## Tl2PbGe2Te4 (C2/m)
DFT (r2SCAN) results
mean distance from the Tl site to its 14 nearest neighbours: 3.862 Å